- Bi1 Ga1 Ge2 Te6 (R3): r²SCAN+rVV10 shear modulus μ 15 GPa, tensile modulus 38 GPa
- rubidium disilicate (Rb2Si2O5) (C2/c): DFT-PBEsol shear modulus μ 12 GPa, tensile modulus 32 GPa [expt.: Rb2Si2O5 (amorphous): shear modulus = 13.9 GPa]
- ordered HgTe0.5S0.5 (I-42d): r²SCAN+rVV10 shear modulus μ 13 GPa, tensile modulus 36 GPa
- Ba6 O11 Pt1 Ti2 (Immm): r²SCAN+rVV10 shear modulus μ 55 GPa, tensile modulus 143 GPa
- Sr2Rh3Ir2B4 (Fddd): DFT-r2SCAN shear modulus μ 91 GPa, tensile modulus 233 GPa
- RhAsSe (P213): r²SCAN+rVV10 shear modulus μ 94 GPa, tensile modulus 234 GPa
- NF3·3HF (R-3): r²SCAN+rVV10 shear modulus μ 5 GPa, tensile modulus 12 GPa
- Li2 Ni3 O8 Ti1 (P2_12_12_1): r²SCAN+U shear modulus μ 63 GPa, tensile modulus 163 GPa
- Cu3 Ge1 In6 Se13 Tl1 (R3): r²SCAN+rVV10 shear modulus μ 16 GPa, tensile modulus 42 GPa
- AsTe2 (P-3m1): r²SCAN+D4 shear modulus μ 8 GPa, tensile modulus 23 GPa
- Ge2 Rh3 Sn1 (P-62m): DFT-r2SCAN shear modulus μ 76 GPa, tensile modulus 197 GPa
- As1 Ga1 Pd1 (F-43m): DFT-r2SCAN shear modulus μ 2.8 GPa, tensile modulus 8.2 GPa
- Ag6 Cu3 Eu2 In8 (R-3m): DFT-r2SCAN shear modulus μ 33 GPa, tensile modulus 86 GPa
- O8 W3 Zn2 (P2_13): r²SCAN+U shear modulus μ 59 GPa, tensile modulus 158 GPa
- Hf3 Li1 N4 (I4/mmm): DFT-r2SCAN shear modulus μ 179 GPa, tensile modulus 430 GPa
- B1 Be1 Sc2 Se1 (P-6m2): DFT-r2SCAN shear modulus μ 84 GPa, tensile modulus 202 GPa
- Cs4Hg3ZnIn2Ga2Te12 (C2/c): DFT-r2SCAN shear modulus μ 9 GPa, tensile modulus 23 GPa
- Al10 Be1 O16 (R3m): DFT-r2SCAN shear modulus μ 121 GPa, tensile modulus 306 GPa
- P4 Si3 (C2/m): DFT-r2SCAN shear modulus μ 19 GPa, tensile modulus 41 GPa
- Al3 Co3 Si4 (Im-3m): DFT-r2SCAN shear modulus μ 62 GPa, tensile modulus 166 GPa
- ordered Mg0.875Zn0.125O (P4/mmm): DFT-r2SCAN shear modulus μ 126 GPa, tensile modulus 303 GPa
- B4 Fe1 Mn1 Ni2 (Pmm2): DFT-r2SCAN shear modulus μ 152 GPa, tensile modulus 380 GPa
- Mo2 Os1 Te4 (P-1): r²SCAN+rVV10 shear modulus μ 28 GPa, tensile modulus 71 GPa
- Cr3 Lu9 O28 Sb4 (P2): r²SCAN+U shear modulus μ 104 GPa, tensile modulus 263 GPa
- Lu3HfPt4Sn4 (P-43m): DFT-r2SCAN shear modulus μ 45 GPa, tensile modulus 120 GPa
- Cu15Si4 (I-43d): DFT-r2SCAN shear modulus μ 63 GPa, tensile modulus 168 GPa
- B1 Hf2 Na1 O2 (P-3m1): DFT-r2SCAN shear modulus μ 79 GPa, tensile modulus 196 GPa
- YNb3O6 (P63/mcm): DFT-r2SCAN shear modulus μ 111 GPa, tensile modulus 274 GPa
- S7 Tb5 (C2/m): r²SCAN+rVV10 shear modulus μ 43 GPa, tensile modulus 110 GPa
- BaSn2P2 (R-3m), no spin: DFT-r2SCAN shear modulus μ 32.7 GPa, tensile modulus 78.8 GPa
- CaMg30TiO32 (P4/mmm): r²SCAN+U shear modulus μ 129 GPa, tensile modulus 306 GPa
- Na1 P1 Sn1 (P6_3mc): r²SCAN+rVV10 shear modulus μ 23 GPa, tensile modulus 57 GPa